Simulation summary

Q: What does LAK on r2SCAN geometries give for an In atom (neighbours O at 2.05, 2.09, 2.13 and 2.14 Å; nearest metal Ga at 3.24 Å; 2.21 Å from the defect) at an O vacancy (charge +1; the missing O was bonded to 1 In and 2 Ga; nearest metals Ga at 1.9 Å, In at 2.2 Å, Ga at 2.6 Å, Zn at 3.2 Å and Zn at 3.3 Å) in low-density amorphous structure of InGaZnO<sub>4</sub> at 4.75 grams per cubic centimetre (remark: a learned potential made the glass; this form is never the stable one in HSE06)?
A: The s-like net spin within the atom's PAW radius is 0.031 electrons, the p-electron spin moment of the atom within its PAW sphere is 0.026 electrons and the d-orbital spin population in the atom's PAW sphere is 0.008 electrons.